amorphous InGaZnO4 of low density (5.53 g/cm³), Ga atom (bonded to 4 O; 3.05 Å from the defect) at an O vacancy (charge +2; the missing O was bonded to 2 In and 1 Ga; nearest metals In at 2.4 Å, In at 2.5 Å, Ga at 2.9 Å, Ga at 3.0 Å and Zn at 3.1 Å) / HSE06 on r²SCAN geometries (remark: such values missed their lab check; a learned potential made the glass) / NQCC C_Q for Ga-71: -16.2 MHz